First-principles data

Compound, Symmetry, System, Method, Remark, Result
Al(CH3)2Cl adsorbed on Al/Ni-terminated NiAl(110) precovered with 3.0 Me-amd per nm², -, "1.64 nm² cell, Me-amd: N,N'-dimethylacetamidinate", r2SCAN+rVV10//rev-vdW-DF2, the same calculation in rev-vdW-DF2 missed its lab check on clean surfaces, E_ad (negative = bound) -0.56 eV
AuAl2, Fm-3m, "free-standing 0.47 nm diameter [110] nanowire, 4 atoms per repeat, as Al3Au", RPBE on rescaled r2SCAN geometries, this method missed its lab check on elements' work functions; partly reconstructed from the ideal cut, WF 4.17 eV
"Pca2₁ Hf0.5Zr0.5O2:N (3.12% anion-site substitution, 1.56% of O sites vacant for charge compensation)", -, "(111) film at 0% biaxial strain, one quasi-random Hf16Zr16O61N2 cell", r2SCAN, not checked against measurements, unit-cell edge length a 5.270 angstrom; b-axis lattice parameter 5.054 angstrom; c-axis length 5.095 angstrom
an O vacancy with 2 Al in place of 2 Hf beside it near the interface of amorphous HfO2 on amorphous InGaZnO4, -, 5.7 Å into the amorphous HfO2 from interface 1, HISS, one site in one model; a metastable level in HSE06; the defect moves or rebonds away from this site; includes a wider rearrangement of the stack; the same calculation in HSE06 missed its lab check, "ε(+2/+1) − E_VBM, a-InGaZnO4 2.84 eV"
the aqueous cleavage of the Hf-O bond of Hf(OH)3-OHf(OH)3 (a cluster model of HfO2) by HF2⁻, -, "3 further explicit waters, etchant at 1 mol/L, a path on which the metal first binds the new group", LC-ωPBE-D3(BJ)/SMD//B3LYP-D4, "this method missed its lab check; includes the metal's uptake of water; the metal may hold too few waters; forms with a further bridge, which can be much lower, were left out", Gibbs energy ΔG of the post-reactive complex relative to the reactants at infinite separation (25 °C) -159.7 kJ/mol
the transition state of the gas-phase ligand exchange MoOF4 + SiH2I2 → MoOF3I + SiH2FI, -, singlet path, ωB97X-D3(BJ), -, absolute value of the imaginary frequency 73 cm-1; Hirshfeld group charge Q of the atoms originating from the first reactant -0.11 e
baddeleyite-type HfO2, -, "Cu(i)–Ba(Hf) complex, charge 0, spin 1/2, about C1 symmetry, nucleus: Hf with 7 O at 2.05 to 2.30 Å, 3.8 Å from the atom with the most spin", HSE06, -, site spin magnetisation (Voronoi-cell integration) 0.004 electrons; integrated p spin density inside the atomic PAW sphere 0.001 electrons; d-orbital spin population in the atom's PAW sphere 0.003 electrons
the transition state of the gas-phase reaction Hf(CH3O)(MeCp)2(CH3) + HOSiH2OSiH2OH → Hf(OSiH2OSiH2OH)(MeCp)2(CH3) + CH3OH, -, singlet path; path: proton relay through the neighboring OH; second reactant: a molecular model of a pair of neighbouring silanols; surface modeled: silica, ωB97X-D3(BJ), -, absolute value of the imaginary frequency 499 cm-1; Hirshfeld group charge Q of the atoms originating from the first reactant 0.14 e
a-In-Zn-O (cation ratio In:Zn = 1:2), -, "O atom (neighbours Zn at 2.00 Å (which has 3 O), In at 2.14 Å (5 O), In at 2.22 Å (5 O), Zn at 2.23 Å (5 O), Zn at 2.24 Å (5 O); 2.85 Å from the defect) at an O vacancy with one H 2.7 Å away (charge 0; as H on metal; the missing O was bonded to 1 In and 3 Zn; the metals nearest to the vacant site are Zn at 1.8 Å, Zn at 1.9 Å, Zn at 1.9 Å, In at 2.6 Å and In at 2.9 Å)", HSE06 on r2SCAN geometries, a learned potential made the glass; it may ionize in a larger cell; this form is never the stable one in HSE06, s-projected atomic spin population (PAW sphere) 0.005 electrons; p component of the local spin magnetization in the PAW sphere 0.039 electrons
a-In-Zn-O (cation ratio In:Zn = 5:1), -, "O atom (bonded to 3 In; 3.10 Å from the defect) at interstitial H (charge -1; as a hydroxyl; nearest metals In at 2.6 Å, In at 2.7 Å, In at 2.7 Å, In at 3.0 Å and In at 3.1 Å)", r2SCAN, "not checked against measurements; a learned potential made the glass; it may ionize in a larger cell; metals trap two of the electrons, and in HSE06 such forms are almost never as stable as charge +1; includes a lasting rearrangement of the glass; without the cell's charged background, about 0.2 eV higher per unit of positive charge; with the core hole its sign may differ", initial-state chemical shift of the O 1s binding energy from its mean in the defect-free film -0.12 eV; initial-state O 1s core-level shift (CLS) from the same atom's binding energy in the pristine structure 0.41 eV
"amorphous mixed oxide of indium, gallium and zinc in the atomic proportions 4:1:1", -, "O atom (bonded to 3 In and 1 Zn at 1.99 to 2.34 Å), defect-free, quenched sample 6", r2SCAN, such values missed their lab check; a learned potential made the glass, ¹⁷O QCC (C_Q) 2.51 MHz; electric field gradient asymmetry parameter 0.76
"*CH3OH → *CH2OH + *H on CO*-precovered Mo(110), 12.5 CO* nm⁻²", -, 1.12 nm² cell, harmonic transition-state theory on RPBE//rev-vdW-DF2, "the reactant is unbound in this method, so this means little", log10 of the forward rate constant in s⁻¹ at 200 °C -3.0; log10 of the forward rate constant in s⁻¹ at 300 °C -0.4; log10 of the forward rate constant in s⁻¹ at 400 °C 1.5